DFT results

tetragonal CdHgZn$_{2}$Te$_{4}$ in I$\bar{4}$, tetragonal / HSE06 / calculated band gap: 1.3 eV
orthorhombic Ba$_{4}$SeTe$_{3}$ in Pmmm, orthorhombic, -2.4% biaxial strain parallel to (001), zero out-of-plane strain / HSE06 / calculated band gap: 2.2 eV
monoclinic Cd$_{6}$TeS$_{4}$Se in Cm, monoclinic / r2SCAN50 / calculated band gap: 4.2 eV
tetragonal K$_{2}$CdSnS$_{4}$ in I$\bar{4}$, tetragonal / r2SCAN / calculated band gap: 2.4 eV; vs measured: K2CdSnS4 (monoclinic): band gap 2.2 eV